Simulation summary

compound	symmetry	functional	volume [Å³ per atom]
ordered W0.5Mo0.5Cl3	No. 15	r2SCAN+rVV10	21.8
SbBrCl2	No. 11	r2SCAN+rVV10	30.7
sodium copper oxide (Na3Cu4O8)	No. 2	r²SCAN	12.0
CsPdF6	R-3	r²SCAN	17.0